Computed values

According to HSE06-D3(BJ)//r2SCAN+rVV10, the reaction SiH2(g) + NH2* → NH(SiH3)* (insertion in a surface bond) at a surface Ga atom on otherwise H-terminated GaN(0001) (θ_H = 0.75 ML, neighbouring Ga site occupied by H, cell area 1.05 nm²) (remark: not checked against measurements; a higher saddle may lie on the way; a structure isn't fully relaxed; the surface rearranged as it relaxed) has an E_TS − E(separated reactants) of -0.65 eV. At the DFT-r2SCAN level, H on O's site in Pb2ZrTiO6 (R3m) (on the 9b site with 1 Ti + 1 Zr neighbours at a mean 2.05 Å) shows a nearest-neighbor H-Ti distance (charge state +1) of 2.11 Å, a distance of the H atom from the lattice site, charge +1 of 0.11 Å, a nearest-neighbor H-Ti distance (charge state 0) of 2.00 Å, a distance of the H atom from the lattice site, charge 0 of 0.10 Å, a nearest-neighbor H-Ti distance (charge state -1) of 2.04 Å and a distance of the H atom from the lattice site, charge -1 of 0.67 Å. According to r2SCAN+rVV10, Al adatom on free-standing monolayer GaSe has a stable charge state at midgap Fermi level of 1 e. According to DFT-PBEsol, rutile TiO2 with 1 In for Ti and 1 V for Ti in 8 formula units (lowest arrangement found, stress-free, space group P1, the ideal rutile cell's axes a ≤ b, single domain at 0 K and fixed strain) (remark: the same calculation in r2SCAN+rVV10 missed its lab check; the cell is polar, so this may be a frozen ferroelectric's response; undoped rutile TiO2 comes out much too soft) has a mean zero-frequency dielectric permittivity ε(0) of 63.2, a static dielectric constant ε_0 in the a direction of 59.8, a static κ along the b axis of 58.7 and an ε_c(0) of 71.2. At the transition-state theory on optB88-vdW//r2SCAN+rVV10 level, butanethiol adsorbed on H-passivated Ge(100)-2×1 with each dimer atom bonded to one H (supercell area 1.28 nm², p_gas = 10 Pa) (remark: not checked against measurements) shows a log10(equilibrium coverage) of the molecularly adsorbed species at 250 °C, as a fraction of sites and with reactions neglected of -8.4. At the a collision-limit estimate on CCSD(T)//PBE0-D3(BJ) level, the gas-phase reaction Hf(OMe)4(PMe3) → Hf(OMe)4 + PMe3 (remark: not checked against measurements) shows an upper bound on log10(k∞/s⁻¹) at 200 °C of 12.4. According to HSE06 on r2SCAN geometries, a Ga atom (neighbours O at 1.81, 1.87 and 1.89 Å; nearest metal In at 2.93 Å; 2.34 Å from the defect) with the most spin in its sphere at an O vacancy holding one H (charge 0; as H on metal; the missing O was bonded to 1 In, 1 Ga and 2 Zn; nearest metals Zn at 1.7 Å, In at 2.1 Å, Ga at 2.3 Å, Zn at 2.4 Å and In at 3.4 Å) in InGaZnO4 quenched into the amorphous state at 270 K ps⁻¹ (remark: a learned potential made the glass; it may ionize in a larger cell; this form is never the stable one in HSE06) has an atomic s spin population ρ_s in the PAW sphere of 0.076 electrons, a p-electron spin moment of the atom within its PAW sphere of 0.085 electrons and a d contribution to the atomic spin moment inside the PAW sphere of 0.015 electrons. According to ωB97M-V/C-PCM//B3LYP-D4, Si–O hydrolysis (cluster: Si(OH)3-OSiH3, model for: SiO2, reagent and solvent: water) (model with 2 extra explicit waters, reacting associatively in pure water) (remark: this method missed its lab check) has an activation free energy at 25 °C (largest rise from the reactants or any earlier minimum) of 105.2 kJ mol⁻¹ and a log10 of the Eyring rate constant per bond (s⁻¹) in pure water at 25 °C of -5.6.